[GFN1-xTB (tight binding)] CSi₃ (Pmmn): atomic volume = 16 Å3/atom
[r2SCAN] WN2 (P6422), (11-20) surface, 12.6 Å film: WF = 5.3 eV